DFT results

1. Sr6Ir3Zn2Cd (Cm): MACE-MPA-0 (machine-learned potential) formation energy -0.26 eV/atom
2. SnGe4 (R3m): HSE06 (remark: doubtful: it includes the strain energy of another functional's geometry) formation energy 0.05 eV/atom
3. ZnInAlSe4 (I-4): LDA (remark: doubtful: it includes the strain energy of another functional's geometry) formation energy -0.66 eV/atom
4. V3Cr (P4/mmm): PET-OMat-S (machine-learned potential) formation energy -0.04 eV/atom
5. AgAlSiSe4 (I-4): r2SCAN formation energy -0.64 eV/atom
6. AuAl3P4 (P3m1): r2SCAN formation energy -0.44 eV/atom
7. VGa (Cmmm): PBEsol (remark: doubtful: it relaxed to a cell whose proportions differ from the given one's by over 8%) formation energy -0.23 eV/atom
8. Ba2PdGa (R3m): TM (remark: doubtful: it includes the strain energy of another functional's geometry) formation energy -0.45 eV/atom
9. CuCd2GaTe4 (I-4): SCAN (remark: doubtful: it includes the strain energy of another functional's geometry) formation energy -0.37 eV/atom
10. Ni6SiAs (P4/mmm): PET-OMat-S (machine-learned potential) formation energy -0.30 eV/atom
11. LaYNb2O8 (I-4): r2SCAN+D3(BJ)-ATM formation energy -3.45 eV/atom
12. K2HgSiSe4 (I-42m): r2SCAN formation energy -0.91 eV/atom
13. LaYO2 (R-3m): RPA@r2SCAN (remark: doubtful: it includes the strain energy of another functional's geometry) formation energy -3.00 eV/atom
14. KLiS (P-6m2): SevenNet-0 (machine-learned potential) formation energy -1.18 eV/atom
15. CaBa4Se3S2 (Cm): PET-OMat-S (machine-learned potential) formation energy -2.02 eV/atom
16. Cu3AgGe2S4Te2 (P1): MACE-MPA-0 (machine-learned potential) formation energy -0.23 eV/atom
17. MgSbAs (Pna21): MS2 formation energy -0.24 eV/atom
18. Zr2VMn (R-3m): optB86b-vdW (remark: doubtful: it includes the strain energy of another functional's geometry) formation energy 0.06 eV/atom
19. CaAu5Zn (I-4m2): r2SCAN formation energy -0.45 eV/atom
20. Ga2B2AsP3 (Pm): r2SCAN+SOC formation energy -0.25 eV/atom
21. Na4Ni3Pd3 (Cm): r2SCAN (remark: doubtful) formation energy 0.17 eV/atom
22. BaAg2P4 (Fddd): AM05 (remark: doubtful: it includes the strain energy of another functional's geometry) formation energy -0.29 eV/atom
23. BaBiSe3 (C2/m): WC (remark: doubtful: it includes the strain energy of another functional's geometry) formation energy -0.95 eV/atom
24. WTiS3Te (P3m1): rVV10 formation energy -0.84 eV/atom
25. Ba2NbSnO6 (Fm-3m): TPSS formation energy -2.56 eV/atom
26. HfS (P63mc): MS1 formation energy -1.00 eV/atom
27. SrGaAlS4 (P4/nbm): r2SCAN formation energy -1.54 eV/atom
28. Mg3HgS2Te2 (P3m1): r2SCAN formation energy -1.03 eV/atom
29. NaLiZnO2 (P3m1): SCAN+rVV10 formation energy -1.80 eV/atom
30. BaSr3Bi2O (Immm): PBEsol+D3 formation energy -1.62 eV/atom
31. CuYSn (P63mc): OFR2 formation energy -0.67 eV/atom
32. BaLa2Ir (R3m): LDA formation energy -0.40 eV/atom